Computed values

| Compound | Symmetry | Case | Functional | Remark | Result | observed |
|---|---|---|---|---|---|---|
| cubic TaIrSi | F-43m | - | AM05 | - | electron effective mass 0.24 electron masses | - |
| Sc2Se2Te | Immm | - | DFT (PBEsol) | doubtful | mean electronic relative permittivity 12.57; long-wavelength refractive index (mean over directions) 3.546 | - |
| La3In2Ga | P-3m1 | -1.5% uniaxial strain along [11-20] | r2SCAN meta-GGA | - | lowest optical phonon at the zone centre (negative if imaginary) 58.35 cm⁻¹ | - |
| tetragonal Ga₂Te₃ | I4₁md | -0.75% biaxial strain in the (001) plane | HSE06 hybrid DFT | - | calculated band gap 1.7 eV | unstrained Ga2Te3 (sphalerite, F-43m): band gap 1.35 eV (298 K) |
| hexagonal ScBr₂I | P6₃/mmc | on the lattice of TlBr2I | MACE-MPA-0 (machine-learned potential) | - | lowest optical phonon at the zone centre (negative if imaginary) -155.8 cm⁻¹ | - |
| tetragonal SrRh₂As₂ | I4/mmm | +1.2% uniaxial strain along [001] | DFT (PBEsol) | without LO-TO splitting | highest zone-center phonon 252 cm⁻¹ | - |
| Rb2ZnGeTe4 | I-42m | - | PBE0 | - | bulk modulus 17 GPa | - |
| W2Ta2Si7Ge | I4mm | - | PET-MAD-S 1.6 (machine-learned potential) | - | lowest optical phonon at the zone centre (negative if imaginary) 132.0 cm⁻¹ | - |
| tetragonal InGeGaTe₃ | I4mm | +2% biaxial strain in the (100) plane | LDA (VWN) | doubtful: the average over energy may be far from the value at the Fermi level itself, and can even change the other way | density of states within about 0.2 eV of the Fermi level 0.364 states/eV per atom | - |
| tetragonal ordered Mn₂FeGe₀.₅Si₀.₅ | P-4m2 | - | PET-OMat-S (machine-learned potential) | - | volume 11 Å³ per atom | - |
| Hf3Ti3Fe4Ni2 | I4/mmm | - | vdW-DF2 | - | formation energy -0.4 eV per atom | - |
| Cd6S5Se | P3m1 | - | PBEsol+D3(BJ) | doubtful: it includes the strain energy of another functional's geometry | formation energy -0.6 eV per atom | - |